orthorhombic Ag3In5Sn3Sb (space group Amm2, orthorhombic)
functional: PET-OMat-S (machine-learned potential)
remark: doubtful: it relaxed to a cell whose proportions differ from the given one's by over 8%
lowest optical phonon at the zone centre (negative if imaginary): 22.44 cm⁻¹

rhombohedral K2ClBr (space group R-3m, rhombohedral), biaxial ε∥ = -1%, (0001) plane
functional: DFT (PBEsol)
lowest optical phonon at the zone centre (negative if imaginary): 87.26 cm⁻¹
mean electronic relative permittivity: 2.530

tetragonal LaBiAl2O6 (space group P4/mmm, tetragonal)
functional: DFT-LDA
lowest optical phonon at the zone centre (negative if imaginary): -113.1 cm⁻¹

rhombohedral GaAlP2 (space group R3m, rhombohedral)
functional: SevenNet-0 (machine-learned potential)
lowest optical phonon at the zone centre (negative if imaginary): 90.87 cm⁻¹

CrMnSi2 (space group Pmn21)
functional: PET-OMat-S (machine-learned potential)
lowest optical phonon at the zone centre (negative if imaginary): 127.3 cm⁻¹

tetragonal Sr2ZrSnO6 (space group P4/mmm, tetragonal)
functional: DFT-LDA
lowest optical phonon at the zone centre (negative if imaginary): -163.3 cm⁻¹

trigonal Ga2PSb (space group P3m1, trigonal)
functional: PET-OMat-S (machine-learned potential)
lowest optical phonon at the zone centre (negative if imaginary): 50.10 cm⁻¹

niccolite (nickel arsenide), ε_biax = -2.4% in the (0001) plane, all other strains zero
functional: DFT (PBE)
lowest optical phonon at the zone centre (negative if imaginary): 135.7 cm⁻¹

tetragonal Ba2HfZrAs4 (space group P4mm, tetragonal)
functional: MACE-MPA-0 (machine-learned potential)
lowest optical phonon at the zone centre (negative if imaginary): 39.13 cm⁻¹

hexagonal beryllium silicon nitride (space group P-6m2, hexagonal)
functional: PET-OMat-S (machine-learned potential)
lowest optical phonon at the zone centre (negative if imaginary): -511.4 cm⁻¹

rhombohedral In4P2AsBi (space group R3m, rhombohedral)
functional: GFN1-xTB (tight binding)
lowest optical phonon at the zone centre (negative if imaginary): 12.03 cm⁻¹

tetragonal HfTa (space group P4/mmm, tetragonal)
functional: DFT (PBEsol)
lowest optical phonon at the zone centre (negative if imaginary): 73.44 cm⁻¹

tetragonal AlSn2VO8 (space group I-4, tetragonal)
functional: PET-MAD-S 1.6 (machine-learned potential)
lowest optical phonon at the zone centre (negative if imaginary): 111.6 cm⁻¹

tetragonal Fe2CoAl (space group P4/mmm, tetragonal)
functional: PET-OMat-S (machine-learned potential)
lowest optical phonon at the zone centre (negative if imaginary): 185.1 cm⁻¹

3R-molybdenum diselenide, ε_biax = -3% in the (0001) plane, all other strains zero
functional: PBE+D3(BJ)
lowest optical phonon at the zone centre (negative if imaginary): 172.2 cm⁻¹

orthorhombic CdHgPCl (space group Pmm2, orthorhombic), biaxial ε∥ = -1.2%, (010) plane
functional: DFT (PBE)
lowest optical phonon at the zone centre (negative if imaginary): 52.04 cm⁻¹